Calculated properties

amorphous phase of TiO2, one triplet O2 molecule, at one cell's bottleneck, centred 1.75 Å from the nearest atom of the undisturbed glass, closest contact O to O 2.00 Å | transition-state theory on r²SCAN+rVV10 (remark: not checked against measurements; a learned potential made the glass; bonds of the glass change; the search can miss sites where the gas takes an electron or reacts; what the saddle joins is unconfirmed; the gas is partly an ion, which semilocal DFT favours; some of the gas's spin passes to the glass; a lower path may be missing; the top is approximate, as no saddle converged; uncertain by an order of magnitude or more; a real film may be far more permeable) | log₁₀ gas permeability in mol·m/(m²·s·Pa), that cell, dilute limit, 25 °C -75.4 | log₁₀ gas permeability in mol·m/(m²·s·Pa), that cell, dilute limit, 200 °C -53.3 | log₁₀ gas permeability in mol·m/(m²·s·Pa), that cell, dilute limit, 400 °C -42.1